Formula	Space group	Theory	Remark	Formation energy referenced to the P4/nmm phases of CaFAt and CaClAt [meV per atom]
tetragonal At4Ca4Cl3F	I-42m, no. 121	rVV10	doubtful: the cell and its end members may not have kept one structure	45.37